According to MACE-MPA-0 (machine-learned potential), ordered PtGe0.4Si0.6 (C2/m) has an average volume per atom of 16 Å³ per atom.
According to PBEsol, NbO4Ru (I-4m2) has an average volume per atom of 12 Å³ per atom.
According to PBE, HfZrO4 (P21) has an average volume per atom of 12 Å³ per atom.
According to r2SCAN, cubic FeSbV has an average volume per atom of 16 Å³ per atom.
According to PBEsol, Al4Ir2MnNi (Cmmm) has an average volume per atom of 13 Å³ per atom.
At the WC level, Co3PdSi4 (R3) (-2% biaxial strain in the (10-10) plane) shows an average volume per atom of 11 Å³ per atom.
According to LDA, 1T-hafnium diselenide (P-3m1) (ε_biax = -3% in the (0001) plane) has an average volume per atom of 22 Å³ per atom.
According to PBEsol, SnGe9 (Imm2) (+0.75% uniaxial strain along [100]) has an average volume per atom of 24 Å³ per atom.